Calculated properties

GGA-PBEsol predicts that polar orthorhombic (Pca21) HfO2 with N on 3.12% of the anion sites and compensating vacancies on 1.56% of the O sites ((001) film at +2% biaxial strain, Hf32O61N2 cell, single domain, axis 1 the long one and 3 along the polarization as counted from fluorite) (remark: not checked against measurements) has an effective piezoelectric coefficient d33,f of a clamped film along the film normal of -4.58 pm/V.
r2SCAN molecular dynamics predicts that the recoil ejection of Cl from the surface of bare buckled-dimer Si(100)-p(2×2) + Cl (6.8 nm⁻²) (kick along the outward normal to the Cl atom, which has 1 Cl-Si bond to the surface and is outermost, 1.18 nm² cell at 0 K, one trajectory after a recoil of 5.109 eV) has an instantaneous Ek of Cl in the surface-normal direction at 10.13 fs of 4.11 eV, an instantaneous Ek of Cl in the surface-normal direction at 22.52 fs of 2.72 eV, an instantaneous Ek of Cl in the surface-normal direction at 38.03 fs of 1.59 eV, an instantaneous Ek of Cl in the surface-normal direction at 58.63 fs of 0.84 eV and an instantaneous Ek of Cl in the surface-normal direction at 82.47 fs of 0.54 eV.
ωB97X-D3(BJ) gives gaseous SnMe3(OSiH3) (name: trimethyl(siloxo)tin) a zero point energy (ZPE) of 3.760 eV.
PBE0-D3(BJ)//ωB97X-D3(BJ) predicts that the gas-phase dissociative electron attachment e⁻ + ZnH(OSiMe3) → ZnH⁻ + OSiMe3 (remark: not checked against measurements) has a thermodynamic threshold energy at 0 K of 3.62 eV.
PBE0-D3(BJ)//ωB97X-D3(BJ) gives the gas-phase dissociative ionization e⁻ + InMe2(GeH3) → InMe2⁺ + GeH3 + 2 e⁻ (remark: not checked against measurements) a thermodynamic threshold energy at 0 K of 8.39 eV.
r²SCAN predicts that the Σ99 (771)[1-10] symmetric tilt grain boundary in fcc Ir (remark: not checked against measurements; the cut leaves faces that lie above the crystal's plain ones) has an interfacial work of separation of 5.19 J/m².
rev-vdW-DF2 predicts that Al(CH3) overlayer on Mo(110) (1.12 nm² cell) (remark: not checked against measurements; lies above a mixture of thinner and denser layers in rev-vdW-DF2) has a mean formation energy per adsorbate at 5.3 per nm², against Al(s), CH4(g) and H2(g) of -0.83 eV.
LAK on r2SCAN geometries gives an In atom (bonded to 6 O; 3.68 Å from the defect) at interstitial H (charge -1; as H on metal; nearest metals In at 1.8 Å, Zn at 2.0 Å, Zn at 2.4 Å, Zn at 2.5 Å and In at 3.2 Å) in low-density a-InGaZnO4 model with ρ = 5.24 g·cm⁻³ (remark: such values missed their lab check, which had only other elements; a learned potential made the glass; usually not the lowest form at this charge) a C_Q (e²qQ/h) of ¹¹⁵In of -151 MHz.
HSE06 on r2SCAN geometries predicts that an O atom (bonded to 2 In and 2 Zn; 3.28 Å from the defect) at interstitial H (charge -1; as H on metal; nearest metals Zn at 1.6 Å, Zn at 1.7 Å, In at 3.0 Å, Zn at 3.3 Å and In at 3.4 Å) in a-InZnO (In:Zn = 2:1) (remark: such values missed their lab check; a learned potential made the glass; usually not the lowest form at this charge) has an oxygen-17 quadrupolar coupling C_Q of 2.69 MHz.
r2SCAN+rVV10 gives ZrCp(NMe2)3 adsorbed on hydroxylated anatase TiO2(001), with 4.7 terminal OH per nm² (coverage 0.78 per nm², intact) (remark: the real surface's reconstruction is left out; at best metastable, as a reacted form is lower in r2SCAN+rVV10) a net Bader charge of the adsorbate of 0.21 e and a ΔE_vac on adsorption of -1.35 eV.
harmonic transition-state theory on rev-vdW-DF2 gives the reaction BHOC(CF3)(CHC(CF3)(O))* → hfac* + BH* on Rh(211) (hfac: hexafluoroacetylacetonate) (remark: this method missed its lab check on barriers; further bonds break past the saddle) a base-10 logarithm of the forward reaction rate constant in s⁻¹ at 200 °C of 5.4, a base-10 logarithm of the forward reaction rate constant in s⁻¹ at 300 °C of 6.7, a base-10 logarithm of the forward reaction rate constant in s⁻¹ at 400 °C of 7.6 and a base-10 logarithm of the per-site reverse rate constant in s⁻¹ at 300 °C and unit coverages of 7.2.
r²SCAN gives Ag on Ge's site in diamond-cubic Ge [Fd-3m] (net spin 2 μB at charge -1 and 1 μB at charge -2) (remark: the spin is unsure; such values missed their lab check) an emission linewidth at 0 K for hole capture by the -2 charge state of 0.05 eV.
HSE06 on r2SCAN geometries predicts that an O atom (bonded to 3 Ga at 1.88 to 1.91 Å) in am-Ga2O3 (defect-free, quenched sample 4) (remark: such values missed their lab check; a learned potential made the glass) has an oxygen-17 quadrupolar coupling C_Q of 6.23 MHz.
r²SCAN predicts that an O atom (bonded to 2 In and 1 Ga; to 2 In, 1 Ga and 1 Zn without the defect; 3.15 Å from the defect) at interstitial H (charge -1; as a hydroxyl; nearest metals In at 2.6 Å, In at 2.7 Å, Zn at 2.8 Å, Ga at 2.8 Å and Zn at 3.2 Å) in amorphous oxide with a metal composition of In:Ga:Zn = 2:1:1 (remark: not checked against measurements; a learned potential made the glass; it may ionize in a larger cell; metals trap two of the electrons, and in HSE06 such forms are almost never as stable as charge +1; without the cell's charged background, about 0.2 eV higher per unit of positive charge; with the core hole its sign may differ) has an initial-state O 1s core-level binding energy shift relative to the O average in the defect-free film of -0.29 eV and an initial-state chemical shift of the O 1s XPS binding energy from the same atom's defect-free value of -0.33 eV.
r2SCAN+rVV10//rev-vdW-DF2 gives CH3CO* dissociation to CH2CO* + H* at the (0001) surface of cobalt (remark: not checked against measurements) a surface reaction energy ΔE, each adsorbate in its own cell of 0.20 eV.
r2SCAN + T-matrix and Boltzmann transport gives interstitial B in wurtzite GaN [P63mc] (charge +3, no free-carrier scattering, 1e20 defects/cm³) (remark: this method missed its lab check on dopants that give free carriers; the defect's scattering is probably a little low) a 300 K lattice thermal conductivity k⊥c of 67.4 W/m·K and a lattice thermal conductivity along the c axis at 300 K of 72.2 W/m·K.
r2SCAN+rVV10 predicts that non-polar orthorhombic (Pbcn) Hf0.5Zr0.5O2 with Nb on 12.5% of the cation sites and N on 6.25% of the anion sites (stress-free, one quasi-random Hf14Zr14Nb4O60N4 cell) (remark: not checked against measurements) has a smallest pseudocubic lattice constant of 4.932 angstrom, an intermediate axis length of the pseudocubic unit cell of 5.184 angstrom and a longest pseudocubic lattice constant of 5.695 angstrom.
r²SCAN predicts that the Na_{C} defect in diamond (C) (in its lowest form at each charge) (remark: the spin is unsure) has a lowest principal value of the elastic dipole tensor for q = -1, EF = E_VBM (positive = expansive) of 27.9 eV, an elastic dipole tensor, middle principal component, q = -1, EF at VBM, positive if the defect expands the lattice of 31.2 eV and a largest principal value of the elastic dipole tensor in charge state -1 with the Fermi level at the VBM (positive for lattice expansion) of 31.8 eV.
r2SCAN+rVV10 gives the reaction Cl* + H* → HCl(g) (recombinative desorption) at neighbouring atoms of two dimers in one row (Ge-Cl and Ge-H) on strained Ge0.875Sn0.125(001)-(2×1):H, lattice-matched in plane to Ge (−1.9%), with the reaction site excluded from the H coverage (2.56 nm² cell) (remark: this method missed its lab check on barriers; one random arrangement of the alloy; the saddle may be that of another motion) an activation barrier of 2.06 eV, a backward barrier from the adsorbed products of 0.04 eV and an overall barrier height, largest energy difference between any state and a later, higher one, counting desorption of 2.16 eV.
one-shot HSE06 on r2SCAN+rVV10 orbitals and geometries predicts that a Pca2_1 HfO2 (111) slab in vacuum (5 cation layers) (polar axis c, with 1 HCl taken up on each face per 45 Å² cell) (remark: not checked against measurements) has a parent bulk phase energy with the monoclinic (P21/c) bulk set to zero of 71.9 meV per cation.
ωB97X-D3(BJ) predicts that the reactant complex of the gas-phase reaction Al(CH3CH(CH3)O)(CH3)2 + SiH(NH2)3 → AlH(CH3CH(CH3)O)(CH3) + Si(CH3)(NH2)3 (singlet; second reactant: a molecular model of a hydride on nitride; surface modeled: silicon nitride) has a S − ΣS(free reactants) at 298 K, 1 bar of -201.4 J/(mol K), an additional inter-reactant Al–N bond distance of 2.03 angstrom, a MBO(Al–N) for the additional bond between reactants 1 and 2 of 0.55 and a sum of Hirshfeld charges on the atoms of the first reactant of -0.25 e.
transition-state theory on r2SCAN+rVV10 gives the etch step (*O)2Si(OH)2 + HF(g) + NH3(g) → (*O)SiF(OH)2 + *OH + NH3(g) (HF breaking the Si-O back bond, with NH3 as the proton's relay) on α-quartz SiO2(0001) with 9.7 OH per nm², all in geminal Si(OH)2 pairs (1.44 nm² cell) (remark: this method missed its lab check on barriers; a lower path may exist; the products lie above the transition state) a log10 of the rate constant (s⁻¹) from the adsorbed state at 25 °C of -11.8, a log10 of the rate constant (s⁻¹) from the adsorbed state at 250 °C of -1.8 and a log10 of the rate constant (s⁻¹) from the adsorbed state at 600 °C of 3.4.
r2SCAN+rVV10 predicts that NO adsorbate on 4H-SiC(0001) with a complete Si–OH termination layer (coverage 1.02 per nm², intact) (remark: an idealized termination) has a net Bader charge of the adsorbate of 0.00 e, a ΔE_vac on adsorption of -0.03 eV and an absolute value of the Hirshfeld magnetic moment on the adsorbate of 0.97 μ_B.
a collision-limit estimate on PBE0-D3(BJ) predicts that the gas-phase reaction CrBr3 → CrBr2 + Br (remark: not checked against measurements) has a log10 of an upper bound on the high-pressure rate constant in s⁻¹ at 200 °C of -8.1, a log10 of an upper bound on the high-pressure rate constant in s⁻¹ at 300 °C of -3.7 and a log10 of an upper bound on the high-pressure rate constant in s⁻¹ at 400 °C of -0.7.
one-shot HSE06 on r2SCAN+rVV10 orbitals and geometries gives a Pca2_1 ZrO2 (011) slab in vacuum (8 cation layers) (polar axis c, with 3 × (O replaced by 2 F) on each face per 38 Å² cell) (remark: this method missed its lab check; the k-mesh can miss a band edge) an ionization energy (IE) from the bulk VBM at the face with positive polarization charge of 8.92 eV and an ionisation potential from the bulk valence band maximum at the negatively polarised face of 10.65 eV.
BEEF-vdW on rescaled rev-vdW-DF2 geometries gives one S atom filling a single Ir vacancy 0.8 Å beneath the Si-terminated (011) facet of IrSi (axes b < a < c, S relaxes off the site) (remark: the same calculation in rev-vdW-DF2 missed its lab check on pure metals; reference state: a whole plane shifted sideways, so it may depend on the slab's size) a segregation energy relative to the equivalent site 3.5 Å below the surface (negative if this site is favored) of -1.67 eV.
ωB97X-D3(BJ) gives gaseous AlCl(NEtMe)⁺ (singlet, rearranged, cation of: chloro(ethylmethylamido)aluminium) an interatomic distance d(Al-Cl) of 2.018 angstrom and an interatomic distance d(Al-N) of 1.717 angstrom.
PBEsol + non-self-consistent spin-orbit coupling on rescaled r2SCAN geometries predicts that a free-standing 1.17 nm diameter [100] nanowire of intermetallic RuAl [Pm-3m] (24 atoms per repeat, as Al12Ru12, 300 K, current along the wire) (remark: not checked against measurements; functionals differ widely on its moments) has a ballistic conductance Gb with EF shifted by -0.2 eV of 15.1 G₀, a ballistic conductance Gb with EF shifted by -0.1 eV of 14.3 G₀, a ballistic conductance Gb with EF shifted by +0.1 eV of 13.1 G₀ and a ballistic conductance Gb with EF shifted by +0.2 eV of 10.5 G₀.
transition-state theory on rev-vdW-DF2//r2SCAN+rVV10 (no better than guessing on published processes) predicts that the initial uptake of MoOF4 after the inhibitor acetylacetone (enol) (100 Pa; a layer with a one-molecule gap in each cell wherever it stays) on pristine Mo(110) compared to a-SiO2 with a surface OH density of 4.1 per nm² (precursor at 10 Pa) (remark: this method missed its lab check on sticking probabilities; first steps on ideal surfaces, not a film's selectivity; one patch of a glass that a learned potential made; the limits are for a further step that takes 1 s or no time; the slab has a lower form; this approach missed its lab check on selectivity; uptake on Mo(110) may be too high) has a lower bound on the base-10 logarithm of the uptake rate on Mo(110) relative to SiO2 at 550 °C of 0.5 and an upper limit of the common logarithm of the uptake rate on Mo(110) divided by that on SiO2, 550 °C of 2.1.
RPBE predicts that Al [Fm-3m] (under a constant hydrostatic pressure of 8 GPa, in shear on (111) along [11-2], other stresses relaxed, stress and strain counted from the hydrostatic state) (remark: not checked against measurements; in r2SCAN an instability sets in before the peak) has an ideal shear strength (first maximum of the true stress) of 4.34 GPa and a shear strain (engineering) at peak stress of 19 %.
r²SCAN gives the N_{Si} defect in beta-Si3N4 [P63/m] (charge +2, Cs symmetry) a ⟨d(N–N)⟩ over 3 N neighbors of the defect N of 1.360 angstrom and a total spin moment m_spin of 1 μ_B.
TASK on r2SCAN+rVV10 geometries gives 2H-MoS2 (space group P63/mmc) with V replacing 2% of the Mo atoms (3.7×10²⁰ cm⁻³) (bulk layered crystal, periodic array of neutral dopants, at the undoped r2SCAN+rVV10 lattice, no spin-orbit coupling) (remark: not checked against measurements) a doped-to-undoped band velocity ratio at the Fermi surface, corrected for supercell band folding of 0.98, a Fermi-surface spectral weight of the unfolded band of 85 %, a V-projected weight of the band at EF of 6.7 % and a site-projected band weight at the Fermi surface (replaced atom, before doping) of 1.4 %.